Calculated properties

With DFT-r2SCAN, we obtain for Gd2SnS5 [Pbam] a calculated least direct gap of 0.46 eV and a calculated band gap with spin-orbit coupling of 0.42 eV.

Calculations on Gd1 O12 Tc3 [R3c] with DFT-r2SCAN yield a nearest neighbours (Tc–O) of 1.68 Å and a nearest neighbours (Gd–O) of 2.27 Å.

With r2SCAN + SOC, we obtain for Cl6 Cs1 Rb2 Sb1 [R3] a r2SCAN gap with the coupling of 3.67 eV.

With r2SCAN+rVV10, we obtain for Cs2S [Pnma] a bulk over shear modulus of 2.40, a longitudinal sound speed of 2.51 km/s, a transverse sound speed of 1.30 km/s, a mean sound speed of 1.45 km/s, a Debye temperature of 128 K and a minimum lattice thermal conductivity of 0.25 W/(m K).

With r2SCAN+rVV10, we obtain for Ce1 Cs3 Sc2 Te6 [C2/m] a sizes of spin moments (with spin-orbit coupling, Ce) of 1.03 μB.

Calculations on Au1 Nb1 Ta1 Zn1 [Cmm2] with DFT-r2SCAN yield a calculated band gap of 0.00 eV.

With r2SCAN+U+rVV10, we obtain for Cl3 Cr3 I4 Se1 [P3m1] a formation energy of -0.86 eV/atom.

Calculations on Mg2 Pd3 Sc3 [P63/mcm] with DFT-r2SCAN yield a volume of 18.8 Å³/atom.

With r2SCAN+U, we obtain for B1 Ni1 O3 [R-3c] a nearest neighbours (B–O) of 1.37 Å and a nearest neighbours (Ni–O) of 1.98 Å.

Calculations on Bi2Fe4O9 [Pbam] with r2SCAN+U yield a magnetic moment of 0.00 μB/atom.

With DFT-r2SCAN, we obtain for Co1 S1 Se2 Y4 [P2/m] an elastic constant (C11) of 131 GPa, an elastic constant (C12) of 40.8 GPa, an elastic constant (C13) of 45.4 GPa, an elastic constant (C22) of 126 GPa, an elastic constant (C23) of 51.3 GPa and an elastic constant (C33) of 132 GPa.

Calculations on Ir1 Pd2 Sc3 Sn3 [P-62m] with DFT-r2SCAN yield an electrons per atom (filled shells, Sn 5s) of 1.4, a band centre from the Fermi level (filled shells, Sn 5s) of -8.02 eV, an electrons per atom (filled shells, Sn 5p) of 3.0 and a band centre from the Fermi level (filled shells, Sn 5p) of -3.16 eV.